MgCN2 (magnesium carbodiimide) in I-42d | r2SCAN+rVV10 | theoretical density: 3.53 g/cm3 | E_coh per atom: 5.04 eV/atom